A complex of Hf replacing Al and N replacing O in alpha-Al2O3 (charge +1, spin 1/2, about C1 symmetry) was studied in hybrid DFT (HSE06), where its N↑ − N↓ summed over all Al atoms equals 0.01 electrons, its N↑ − N↓ summed over all Hf atoms equals 0.01 electrons, its N↑ − N↓ summed over all N atoms equals 0.82 electrons and its N↑ − N↓ summed over all O atoms equals 0.16 electrons.

Within PBEsol on HSE06 geometries, Co replacing Al in wurtzite AlN (P6_3mc) (charge -2, spin 1, about C1 symmetry) is found to have a N↑ − N↓ summed over all Al atoms of 0.01 electrons, a N↑ − N↓ summed over all Co atoms of 1.83 electrons and a N↑ − N↓ summed over all N atoms of 0.16 electrons.